Computed values

With GGA-PBEsol, we obtain for a (100) film of BiHfMg (~11 Å thick ({110} of the parent tetragonal lattice), outermost Mg replaced by Al) an average nearest-neighbour interatomic distance of 2.983 Å, a geometric thickness (center to center of the outermost atoms) of 8.987 Å and a distance from a substituted site to the nearest host atom in the film of 2.992 Å.
With DFT-LDA, we obtain for V_Tl⁰ in TlOsCl₆ in R3̄m, rhombohedral (32-atom simulation cell, with respect to the elemental phases) (remark: doubtful: it includes the strain energy of another functional's geometry) an energy of formation of 2.45 eV.
Calculations on Ga_Cr (4-fold site) in Cr₂₃C₆ in Fm3̄m, cubic (on 1 of 23 sublattice sites) with r²SCAN yield a cell length a of 10.52 Å, a doped-site bond distance d_avg, averaged over the 4 nearest neighbours of 2.587 Å and a ΔV/V (per-atom volumes) of 1.068 %.
Calculations on V_Ga⁰ (site 3 of 3) in ordered Ga₀.₃₇₅Al₀.₆₂₅P in R3m, rhombohedral (cell size N_atoms = 48) with HLE16 yield a maximum site-projected spin moment of 0.420 μ_B.
With r²SCAN, we obtain for the (11-20) surface of Ti4SiC2S in P-6m2 (7.7 Å film) a specific surface energy of 2.34 J/m2.
With GGA-PBEsol, we obtain for NiCoFe₆ in P4/mmm, tetragonal a cell volume per atom of 11.0 Å³/atom.
With vdW-DF2, we obtain for L12 AlNi₃ (311) (film thickness 6.4 Å) an electron work function of 4.84 eV.
With r2SCAN+D3(BJ), we obtain for Zn_Ga in Ga₂Se₅ in I4/m, tetragonal (on 1 of 8 sublattice sites) a substitutional energy of 1.09 eV.
Calculations on Co₃Mn in R3̄m, rhombohedral with r²SCAN yield an average DOS within approximately ±0.4 eV of the Fermi level of 1.091 states/eV per atom and a spin polarization ratio near the Fermi energy of -47.82 %.
Calculations on BiSb₃TeS₅ in Pm, monoclinic with GGA-PBEsol yield an average S nearest-neighbor distance of 2.602 Å and an average Te nearest-neighbor distance of 2.873 Å.
With MS-PBEl, we obtain for the (110) surface of LiI in Fm-3m (6.3 Å film) an electron affinity of 1.80 eV. Experimentally, LiI (Fm-3m) has an electron affinity of 1.4 eV.
Calculations on Zr₂Hf₃CN₄ in I4/mmm, tetragonal with PET-OMAD-S (machine-learned potential) yield an elastic constant C44 of 115.6 GPa, a Poisson's ratio (Voigt–Reuss–Hill average) of 0.249, a longitudinal sound velocity vl (polycrystalline) of 6.377 km/s, a shear sound speed (polycrystalline) of 3.688 km/s and a Debye temperature (elastic) of 536.8 K.
With r²SCAN, we obtain for Ba_Sr (9-fold site) in Cu₂Sr₃O₇ in I4/mmm, tetragonal (on 1 of 12 sublattice sites) a cell length a of 3.863 Å, a lattice constant c of 19.88 Å, a doped-site bond distance d_avg, averaged over the 9 nearest neighbours of 2.711 Å and a ΔV/V (per-atom volumes) of 1.012 %.
Calculations on V_Zr⁰ (site 2 of 2) in Cr₂Zr₃N₅ in C2/m, monoclinic (30-atom simulation cell, with respect to the elemental phases) with PET-OMat-S (machine-learned potential) yield an energy of formation of 2.42 eV.
Calculations on VIn15Se16 in P3m1 with r2SCAN+D3(BJ) yield a cell length a of 8.020 Å and a lattice constant c of 16.96 Å.
Calculations on V_Si⁰ (site 5 of 7) in Si in P222₁, orthorhombic (cell size N_atoms = 72) with HSE yield a calculated largest energy gap near the Fermi level of 0.979 eV and a calculated E_LUMO − E_HOMO of 0.979 eV. In the lab, undoped Si (adamantine, Fd-3m) shows a band gap of 1.12 eV (300 K).